Simulation summary

Formula  System  Theory  Remark  Result
the reaction NH3* + O* → NH2* + OH* on Al-terminated Al3Ta(110)  -  rev-vdW-DF2  not checked against measurements  reaction energy at infinite separation of the adsorbed species -0.24 eV
bare Mo(110)  reaction MoO2(acac)2 → MoO(acac)2* + O* (MoO2(acac)2 = bis(acetylacetonato)dioxomolybdenum) at a full inhibitor layer of bis(dimethylamino)dimethylsilane (bound by SiMe2(NMe2)2 → SiC6H17N2* + ½ H2; 2.0 per nm²), 1.54 nm² cell  r2SCAN+rVV10  not checked against measurements; the inhibitors move aside, over an unknown barrier  reaction energy to the adsorbed products, relative to the separated reactants -1.55 eV
the reaction CH3C(O)CHC(CH2)O* + O* → CH2C(O)CHC(CH2)O* + OH* on Ru(0001)  -  r2SCAN+rVV10//rev-vdW-DF2  not checked against measurements  reaction energy at infinite separation of the adsorbed species 0.16 eV
dissociation of adsorbed AlH2(acac) into adsorbed AlH2 and adsorbed acac on Al/Co-terminated CoAl(110)  acac: acetylacetonate  rev-vdW-DF2  this method puts whole depositions too far uphill  reaction energy at infinite separation of the adsorbed species 1.05 eV
amorphous SiO2 with 4.1 OH per 100 Å² of surface  reaction [C4H9O3P]H* + Hf(NEtMe)4 → [C4H9O3P]Hf(NEtMe)3* + HNEtMe (Hf(NEtMe)4 = tetrakis(ethylmethylamido)hafnium) at a full inhibitor layer of butylphosphonic acid (bound by BuPO3H2 + OH* → PC4H10O3* + H2O; 3.4 per nm²), 1.45 nm² cell  optB88-vdW//r2SCAN+rVV10  not checked against measurements; a chelated product may be lower; one patch of a glass that a learned potential made; the slab has a lower form  reaction energy to the adsorbed products, relative to the separated reactants -2.37 eV; ΔEr for non-interacting reactants going to non-interacting products -1.83 eV
*CH2CNCH2 → *CH2NC + *CH2 on the Si-terminated (111) facet of CoSi2  -  r2SCAN+rVV10//rev-vdW-DF2  not checked against measurements  reaction energy at infinite separation of the adsorbed species 0.06 eV
reaction Ti(CH3CH(CH3)O)3* → Ti(CH3CH(CH3)O)2* + CH3CH(CH3)O* on Si-terminated C54-TiSi2(111)  -  optB88-vdW//rev-vdW-DF2  this method puts whole depositions too far uphill  reaction energy at infinite separation of the adsorbed species 0.51 eV
elementary step SiCl2I* → SiCl2* + I* on the Si-terminated (210) surface of TiSi (cell with b < c < a)  -  optB88-vdW//rev-vdW-DF2  not checked against measurements  reaction energy at infinite separation of the adsorbed species -0.04 eV
process Ti(NH2)Cl4(a) → Ti(HCl)(NH)Cl3(a) at the N/Ti-terminated TiN(100) surface  -  RPBE//rev-vdW-DF2  this method puts whole depositions too far uphill  reaction energy at infinite separation of the adsorbed species 1.20 eV
the reaction cyclo[CH2CH2CH2CH2CH2CH]* → cyclo[CH2CH2CH2CH2CHCH]* + H* on Ir(211)  -  rev-vdW-DF2  not checked against measurements  reaction energy at infinite separation of the adsorbed species -0.74 eV
elementary step SiClF2* → SiClF* + F* on the Si-terminated (011) surface of IrSi (axes b < a < c)  -  optB88-vdW//rev-vdW-DF2  not checked against measurements  reaction energy at infinite separation of the adsorbed species -0.43 eV
the reaction Ni(acac)2* → Ni(acac)* + acac* on Al/Ni-terminated NiAl(110)  acac: acetylacetonate  RPBE//rev-vdW-DF2  this method puts whole depositions too far uphill  reaction energy at infinite separation of the adsorbed species -0.87 eV
Langmuir–Hinshelwood step Si2H6* + Cl* → SiH3SiH2* + HCl* on the (111) surface of Rh precovered with 6.0 Cl per nm²  1.01 nm² cell  r2SCAN+rVV10//rev-vdW-DF2  not checked against measurements; it may split as it lands; a bond is so stretched that an adsorbate may be little more than its pieces; an adsorbed state may be short-lived; the slab's lower magnetic state isn't used  reaction energy at infinite separation of the adsorbed species -2.83 eV
CHOH* → COH* + H* on the Si-terminated tetragonal MoSi2(112) surface  -  RPBE//rev-vdW-DF2  not checked against measurements; the surface itself rearranges  reaction energy at infinite separation of the adsorbed species 0.00 eV
amorphous TiO2 with 4.1 OH per 100 Å² of surface  reaction C4H12NOSi* + H2O → C4H13NOSi + OH* at a full inhibitor layer of bis(dimethylamino)dimethylsilane (bound by SiMe2(NMe2)2 + H* → SiC4H12N* + C2H7N; 2.0 per nm²), 1.46 nm² cell  r2SCAN+rVV10  this method missed its lab check on layers' densities and losses; one patch of a glass that a learned potential made  reaction energy to the adsorbed products, relative to the separated reactants -0.59 eV; ΔEr for non-interacting reactants going to non-interacting products 1.06 eV; energy of desorption of the volatile product 1.65 eV
amorphous Si3N4 with 4.3 NH2 and 4.3 NH per nm²  reaction N-H* + butanal → N-(butanal·H)*, 1.16 nm² cell  rev-vdW-DF2//r2SCAN+rVV10  not checked against measurements; includes a surface proton's move; its edge-sharing tetrahedra may be unusually reactive; one patch of a glass that a learned potential made; the slab has a lower form  adsorbed-product state energy with respect to the isolated reactants (with annealing of the surface) -0.23 eV